## β-Si3N4 (P6_3/m), P_N, charge -1, spin 1/2, on the N site with 3 Si at a mean 1.74 Å, about C1 symmetry, nucleus: N with 3 Si at 1.70 to 1.76 Å, 1.76 Å from the atom with the most spin
HSE06 results
remark: this charge is never the stable one
integrated p spin density inside the atomic PAW sphere: 0.019 electrons